Computed values

- low-density a-InGaZnO4 model with ρ = 4.75 g·cm⁻³, hydroxyl's O at interstitial H (charge +1): r²SCAN with half a core hole (remark: such values missed their lab check; a learned potential made the glass; some sites include a lasting rearrangement of the glass) photon energy at which the O K-edge absorption cross-section rises to 0.25 Mb (mean of 16 sites, 1 eV broadening, calibrated on the experimental ZnO peak) 533.45 eV, O K-edge XAS leading-edge position at a cross section of 0.25 Mb, minimum over 16 absorbing sites, with 1 eV broadening and energies calibrated to the measured ZnO peak 532.46 eV, upper end of the range of oxygen K-edge onsets across 16 sites (defined at 0.25 Mb, 1 eV spectral broadening, energy axis calibrated with the measured ZnO peak) 534.31 eV, 1σ scatter of the O K-edge XAS onset over 16 sites 0.49 eV, site-averaged O K-edge XANES onset energy (3 sites with 2 In nearest neighbors, 0.25 Mb cross-section criterion, 1 eV broadening, energy scale aligned with the measured ZnO peak) 532.89 eV, site-averaged oxygen K-edge X-ray absorption onset for the 3 atoms bound to 2 indium and 1 zinc (taken at 0.25 Mb after 1 eV broadening and calibration to the experimental peak of ZnO) 533.25 eV